According to r²SCAN, the point defect Beᵢ in C₄Ta₂V₃ (C2/m) has a binding energy of a single interstitial Be atom of -2.13 eV, a partial atomic volume of a single added Be atom of 8.8 Å^3 and a change in the cell's net magnetic moment due to a single beryllium interstitial of 0.00 μB.
At the r²SCAN level, the point defect Beᵢ in InNSc₂ (P6₃/mmc) shows a binding energy of a single interstitial Be atom of -1.23 eV, a partial atomic volume of a single added Be atom of 5.9 Å^3 and a change in the cell's net magnetic moment due to a single beryllium interstitial of 0.00 μB.
At the r²SCAN level, the point defect Beᵢ in ordered Hf₀.₅Zr₂.₅N₂ (C2/m) shows a binding energy of a single interstitial Be atom of -0.58 eV, a partial atomic volume of a single added Be atom of 8.9 Å^3 and a change in the cell's net magnetic moment due to a single beryllium interstitial of 0.00 μB.
According to r²SCAN, the point defect Beᵢ in ordered TiGe₀.₅Si₀.₅ (P2₁/m) has a binding energy of a single interstitial Be atom of -1.83 eV, a partial atomic volume of a single added Be atom of 8.6 Å^3 and a change in the cell's net magnetic moment due to a single beryllium interstitial of 0.00 μB.
At the r²SCAN level, the point defect Beᵢ in CCoN₂ (P6₃/mmc) shows a binding energy of a single interstitial Be atom of 0.06 eV, a partial atomic volume of a single added Be atom of 6.7 Å^3 and a change in the cell's net magnetic moment due to a single beryllium interstitial of 2 μB.
At the r²SCAN level, the point defect Beᵢ in C₃NTi₄ (Pm-3m) shows a binding energy of a single interstitial Be atom of -2.82 eV, a partial atomic volume of a single added Be atom of 8.3 Å^3 and a change in the cell's net magnetic moment due to a single beryllium interstitial of 0.00 μB.
According to r²SCAN, the point defect Beᵢ in C₄O₃Zr₈ (C2/m) has a binding energy of a single interstitial Be atom of -0.93 eV, a partial atomic volume of a single added Be atom of 6.6 Å^3 and a change in the cell's net magnetic moment due to a single beryllium interstitial of 0.00 μB.
According to r²SCAN, the point defect Beᵢ in Au₂CaMg₄ (P4₂/mnm) has a binding energy of a single interstitial Be atom of -1.39 eV, a partial atomic volume of a single added Be atom of 3.1 Å^3 and a change in the cell's net magnetic moment due to a single beryllium interstitial of 0.00 μB.
At the r²SCAN level, interstitial Be in Zr2Al4C5 (R-3m) shows a binding energy of a single interstitial Be atom of 1.32 eV, a partial atomic volume of a single added Be atom of 1.9 Å^3 and a change in the cell's net magnetic moment due to a single beryllium interstitial of 0.00 μB.
At the r²SCAN level, the point defect Beᵢ in MoZn₇ (Fm-3m) shows a binding energy of a single interstitial Be atom of -1.34 eV, a partial atomic volume of a single added Be atom of 13.2 Å^3 and a change in the cell's net magnetic moment due to a single beryllium interstitial of 0.00 μB.
At the r²SCAN level, the point defect Beᵢ in MoNi₂Rh (Pmm2) shows a binding energy of a single interstitial Be atom of -0.82 eV, a partial atomic volume of a single added Be atom of 8.6 Å^3 and a change in the cell's net magnetic moment due to a single beryllium interstitial of 0.00 μB.
According to r²SCAN, the point defect Beᵢ in RhTa₅ (C2/m) has a binding energy of a single interstitial Be atom of -1.50 eV, a partial atomic volume of a single added Be atom of 11.3 Å^3 and a change in the cell's net magnetic moment due to a single beryllium interstitial of 0.00 μB.